Simulation summary

We ran MACE-MPA-0 (machine-learned potential) on Zr4TiN5 (#166) and found that its E_f is -1.72 eV atom⁻¹.
We ran r²SCAN on rutile VO2 (P42/mnm) (remark: doubtful: it includes the strain energy of another functional's geometry) and found that its E_f is -2.55 eV atom⁻¹. Experimentally, it has a formation enthalpy of -713 kJ/mol (tetragonal).
When monoclinic copper germanium sulfide (#9) is calculated with PET-OMAD-S (machine-learned potential), the E_f is -0.37 eV atom⁻¹. Experiment gives it a formation enthalpy of -226 kJ/mol (298 K, EMF).
We ran MACE-MPA-0 (machine-learned potential) on Sb2SeTe2 (#8) (remark: doubtful: it includes the strain energy of another functional's geometry) and found that its E_f is -0.19 eV atom⁻¹.
When HfSnO4 (Pmma) is calculated with SevenNet-l3i5 (machine-learned potential), the E_f is -2.28 eV atom⁻¹.
We ran PET-OMat-S (machine-learned potential) on HfTiGeSi3 (#5) and found that its E_f is -0.45 eV atom⁻¹.
When CdHgSeTe (#160) is calculated with MACE-MPA-0 (machine-learned potential), the E_f is -0.36 eV atom⁻¹.
When CaAlBSnO6 (#146) is calculated with GGA-PBEsol, the E_f is -2.46 eV atom⁻¹.
When Co2IrAl3 (#164) is calculated with GGA-PBEsol, the E_f is -0.73 eV atom⁻¹.
We ran SevenNet-0 (machine-learned potential) on Ag2In2Se3S (#5) and found that its E_f is -0.43 eV atom⁻¹.
When a sheet of PdTiMoS6 (Cm) (1 layer) is calculated with r2SCAN+rVV10, the E_f is -0.80 eV atom⁻¹.
When dimolybdenum nitride (#166) is calculated with PET-OMat-S (machine-learned potential), the E_f is -0.29 eV atom⁻¹. Measurements on Mo2N (phase not stated) find a formation enthalpy of -19.5 kcal/mol (298 K).
We ran r²SCAN on AlInN2 (#8) (remark: doubtful: it includes the strain energy of another functional's geometry) and found that its E_f is -0.83 eV atom⁻¹.
When MgCd2S3 (#31) is calculated with r²SCAN, the E_f is -1.08 eV atom⁻¹.
When W2CrMoO12 (Pmm2) is calculated with GGA-PBEsol, the E_f is -1.95 eV atom⁻¹.
When β-Sn-type indium antimonide is calculated with GGA-PBEsol, the E_f is -0.02 eV atom⁻¹. In the lab, InSb (F-43m) shows a formation enthalpy of -7.44 kcal/mol, or -0.161 eV/atom (298 K).
When tantalum disulfide (#166) is calculated with PBE+D3(BJ), the E_f is -1.15 eV atom⁻¹. Measurements on TaS2 (hexagonal) find a formation enthalpy of -354 kJ/mol (298 K).
When Pt4Ni4Ge3Si5 (Pm) is calculated with optB86b-vdW (remark: doubtful: it includes the strain energy of another functional's geometry), the E_f is -0.49 eV atom⁻¹.
We ran GGA-PBEsol on MgZnO2 (R3m) and found that its E_f is -2.08 eV atom⁻¹.
We ran LDA on TaNbN2 (#5) and found that its E_f is -1.77 eV atom⁻¹.
We ran PET-OMAD-S (machine-learned potential) on Mg2ZnHgSeTe3 (#6) and found that its E_f is -0.56 eV atom⁻¹.
When Ta2W3Ge2Si8 (#42) is calculated with GGA-PBEsol, the E_f is -0.39 eV atom⁻¹.
We ran GGA-PBE on Ba2SrZr3O9 (#164) and found that its E_f is -3.29 eV atom⁻¹.
We ran r²SCAN on AlInGa6P2As6 (#8) (remark: doubtful: it includes the strain energy of another functional's geometry) and found that its E_f is -0.46 eV atom⁻¹.
We ran PBE+D3(BJ) on InGaSb2 (#156) (remark: doubtful: it includes the strain energy of another functional's geometry) and found that its E_f is -0.04 eV atom⁻¹.
We ran GGA-PBE on NbMoO4 (#14) and found that its E_f is -2.04 eV atom⁻¹.
When SnSi7 (#12) is calculated with GGA-PBEsol, the E_f is 0.07 eV atom⁻¹.
When Hf2TaNbB8 (#47) is calculated with revTPSS (remark: doubtful: it includes the strain energy of another functional's geometry), the E_f is -0.95 eV atom⁻¹.
When CdHg2S3 (#36) is calculated with r²SCAN, the E_f is -0.42 eV atom⁻¹.
We ran r²SCAN on Sr2TiSnO6 (Fm-3m) and found that its E_f is -2.96 eV atom⁻¹.
We ran r2SCAN+rVV10 on YCl (R-3m) (remark: doubtful: it includes the strain energy of another functional's geometry) and found that its E_f is -1.75 eV atom⁻¹.
We ran SevenNet-0 (machine-learned potential) on BaSrNb6O12 (#160) and found that its E_f is -2.17 eV atom⁻¹.